## V3MoO6 (R3, #146), biaxially strained by +2.4% in the (0001) plane
DFT-PBEsol results
remark: doubtful: it relaxed to a cell whose proportions differ from the given one's by over 8%
electronic DOS in a window of about ±0.2 eV centered on the Fermi energy: 0.416 states/eV per atom
spin polarisation near the Fermi level: 59.00 %
highest spin magnetic moment among all atomic sites: 1.242 μB
strain energy per atom: 8.854 meV per atom
half-trace of the in-plane stress tensor (compression negative): 5.808 GPa

## Zn3Sb2 (Pn-3m, #224), under 1.5 GPa
DFT-r2SCAN results
remark: doubtful
electronic DOS in a window of about ±0.2 eV centered on the Fermi energy: 0.230 states/eV per atom

## CuSnO2 (P4/nmm, #129), cell parameters taken from CdSnO2
SCAN results
electronic DOS in a window of about ±0.2 eV centered on the Fermi energy: 0.500 states/eV per atom

## TiCo2Ni (P4/mmm), on the lattice of FeCo2Ni
optB88-vdW results
electronic DOS in a window of about ±0.2 eV centered on the Fermi energy: 1.037 states/eV per atom
Fermi velocity averaged over the Fermi surface: 2.371 10⁵ m/s
spin polarisation near the Fermi level: -27.49 %
highest spin magnetic moment among all atomic sites: 0.695 μB

## ThPd2H2 (P6/mmm, #191)
DFT (LDA) results
electronic DOS in a window of about ±0.2 eV centered on the Fermi energy: 0.432 states/eV per atom

## B2 RuAl, uniaxial [001] strain of -3%
DFT-PBEsol results
electronic DOS in a window of about ±0.2 eV centered on the Fermi energy: 0.748 states/eV per atom
Fermi velocity averaged over the Fermi surface: 5.794 10⁵ m/s
strain energy per atom: 9.675 meV per atom
tension-positive uniaxial stress: -7.892 GPa

## MnPTe3 (C2/m, #12), biaxially strained by -1% in the (001) plane
vdW-DF results
electronic DOS in a window of about ±0.2 eV centered on the Fermi energy: 0.385 states/eV per atom
highest spin magnetic moment among all atomic sites: 2.763 μB

## corundum-type Ti2O3
LAK results
remark: doubtful
electronic DOS in a window of about ±0.2 eV centered on the Fermi energy: 0.332 states/eV per atom